First-principles data

Within transition-state theory on rev-vdW-DF2//r²SCAN+rVV10, the reaction Ru(dmbd)(CO)2* + H2 → Ru(dmbd)(CO)2(H2) (which leaves the surface) on amorphous Si3N4 with 4.3 NH2 and 4.3 NH per nm², carrying the product of Ru(dmbd)(CO)3 → Ru(dmbd)(CO)2* + CO (cell footprint 1.16 nm², gas pressure set to 10 Pa) (remark: not checked against measurements; its edge-sharing tetrahedra may be unusually reactive; one patch of a glass that a learned potential made; the slab has a lower form) is found to have a Arrhenius activation energy of the reaction from the adsorbed state (250 °C) of 1.05 eV, a log10 of the rate constant of the reaction from the adsorbed state in s⁻¹ (250 °C) of 3.0, a log10 of the reverse rate constant in s⁻¹ (250 °C) of 8.7 and a log10 of the reaction probability per collision (250 °C) of -10.2.
Within r²SCAN+rVV10, a free-standing (111) slab of polar orthorhombic (Pca21) Hf$_{0.5}$Zr$_{0.5}$O$_2$ with 2 cation layers (P ∥ c, alt. Hf/Zr planes, F⁻ ads. on (+) face, O swapped for F on (−) face, 1 each per 45 Å²) (remark: not checked against measurements) is found to have a mean bond length of F bound to 2 cations (at the polarization's negative face) of 2.17 Å, a mean Bader charge of F bound to 2 cations (at the polarization's negative face) of -0.78 e, a mean bond length of O bound to 2 cations (at the polarization's negative face) of 1.99 Å, a mean Bader charge of O bound to 2 cations (at the polarization's negative face) of -1.26 e, a mean bond length of O bound to 3 cations (at the polarization's negative face) of 2.15 Å and a mean Bader charge of O bound to 3 cations (at the polarization's negative face) of -1.33 e.
the dissociation step *CH$_3$C(O)$_2$CHC(CH$_3$)O → *CH$_3$C(CH)O + *CH$_3$C(O)O on the (111) facet of Ni was studied in r²SCAN+rVV10//rev-vdW-DF2 (remark: not checked against measurements), where its reaction energy (each species adsorbed separately) equals -0.80 eV.
An O atom (in C5H7O2; bonded to C, and to Al of the surface; O-C 1.37 Å, O-surface Al 1.75 Å) of reacted acetylacetone (enol) (split into C5H7O2 (on Al and N) and H (on N)) on pristine AlN (10$\bar{1}$0) facet (1.08 nm⁻² coverage) was studied in r²SCAN on r²SCAN+rVV10 geometries (remark: other products may be lower), where its Bader charge of O (ground state) equals -1.38 e, its Bader charge of O (with the core hole, counting its charge) equals -0.79 e and its adsorbate's gain of Bader electrons with the core hole (which overstates the charge transfer) equals 0.17.
Within DFT-r2SCAN, polar o-Hf$_{0.5}$Zr$_{0.5}$O$_2$ with 6.25% of the cations replaced by Fe and 1.56% of the O sites left vacant as compensation (stress-free, one SQS (Hf$_{15}$Zr$_{15}$Fe$_2$O$_{63}$), homogeneous switching, polar layers become spacers and spacers become polar) (remark: the same calculation in r2SCAN+rVV10 missed its lab check; another path to the same state is lower; real films switch at far lower fields) is found to have an intrinsic coercive field from the path's steepest slope (forward) of 12.3 MV/cm and an intrinsic coercive field from the path's steepest slope (backward) of 10.1 MV/cm.
Within ωB97M(2)//PBE0-D3(BJ), the gas-phase reaction SiPh(OMe)3 + HF → SiF(OMe)3 + C6H6 (remark: not checked against measurements) is found to have a reaction enthalpy at 298 K of -140.5 kJ/mol.
the surface reaction BNB_ads → BN_ads + B_ads on single-crystal Ru(0001) was studied in r²SCAN+rVV10//rev-vdW-DF2 (remark: not checked against measurements), where its reaction energy (each species adsorbed separately) equals 0.53 eV.
Within rev-vdW-DF2, BF3 adsorbed on W(110) (remark: this method missed its lab check) is found to have an adsorption energy (negative if bound) of -0.64 eV and a formation energy (against HF(g), BH3(g) and H2(g)) of -4.79 eV.
oxygen-deficient monoclinic HfO$_2$ (P21/c) with Y at a cation fraction of 6.25%, compensating vacancies at 1.56% of the oxygen positions and plane-by-plane dopant filling of contiguous cation planes normal to the polar cell's b axis (Hf$_{30}$Y$_2$O$_{63}$ cell at its equilibrium lattice parameters) was studied in r²SCAN+rVV10 (remark: not checked against measurements), where its energy relative to the polar Pca21 phase equals -36.4 meV per formula unit.
a silicon monovacancy near the interface of Si$_3$N$_4$ with the (001) face of silicon (1.1 Å into the Si from interface 2, at a site bonded to 2 N + 2 Si) was studied in HISS (remark: one site in one model; includes a wider rearrangement of the stack; the same calculation in HSE06 missed its lab check), where its effective correlation energy U (charge -1) equals 0.52 eV.
Within r²SCAN+rVV10 on rescaled rev-vdW-DF2 geometries, the Al$_3$Sc(111) slab with one S atom substituted at the Al site 4.9 Å below its Al/Sc-terminated surface (remark: the same calculation in rev-vdW-DF2 missed its lab check on pure metals) is found to have a substitution energy (S taken from gaseous H2S minus H2, Al returned to solid Al) of 0.31 eV.
Within r²SCAN+rVV10, the etch step (*O)3Si(CH3) + HF(g) + NH3(g) → (*O)2SiF(CH3) + *OH + NH3(g) (HF breaking the Si-O back bond, with NH3 as the proton's relay) on amorphous SiO$_2$ with 4.1 × 10¹⁴ Si-CH$_3$ groups/cm² (initial d(Si-O) = 1.61, 1.64, 1.66 Å and d(Si-C) = 1.84 Å at the reacting Si, 1.66 Å bond broken, cell area 1.45 nm²) (remark: this method missed its lab check on barriers; a better way to the gas may need less; may include the release of crowding strain; one patch of a glass that a learned potential made; one site of one small amorphous model) is found to have an overall barrier (largest rise from any state to a later one, desorption included) of 0.77 eV.
Within ωB97M-V//ωB97X-D3(BJ), neutral loss of SH on electron ionization of gaseous WF$_5$(SH) (products: WF$_5$⁺ + SH + 2 e⁻) (remark: not checked against measurements) is found to have a thermochemical threshold energy at 0 K of 11.35 eV.
A B-on-C substitution (B$_\text{C}$) in 3C-silicon carbide (energetically preferred configuration in each charge state) was studied in DD-r²SCAN (remark: not checked against measurements), where its relaxation volume (charge 0) equals 4.9 Å³, its slope of the formation energy with tensile biaxial strain in the (001) plane (charge 0) equals -97 meV/%, its slope of the formation energy with tensile strain under uniaxial stress along [110] (charge 0, minimum over orientations) equals -76 meV/% and its slope of the formation energy with tensile strain under uniaxial stress along [110] (charge 0, maximum over orientations) equals -27 meV/%.
Within rev-vdW-DF2//r²SCAN+rVV10, the reaction O-H* + SiH2(NEt2)2 → O-SiH2(NEt2)* + HNEt2 (first ligand exchange) on hydroxylated α-Al$_2$O$_3$(0001) surface (15.3 bridging OH nm⁻²) (1.37 nm² simulation cell) (remark: r2SCAN+rVV10 missed its lab check on barriers) is found to have an activation barrier (from the adsorbed state) of 0.55 eV, a transition-state energy (relative to the separated reactants) of -0.13 eV, a reverse barrier (from the adsorbed products) of 1.05 eV and an overall barrier (largest rise from any state to a later one, desorption included) of 0.55 eV.
the gas-phase reaction AlH2(Me-amd) → AlH(Me-amd) + H (Me-amd: N,N'-dimethylacetamidinate) was studied in a collision-limit estimate on ωB97M-V//PBE0-D3(BJ) with Lindemann falloff (remark: not checked against measurements), where its log10 of an upper bound on the rate constant in s⁻¹ (300 °C, in 100 Pa of N2) equals -17.2.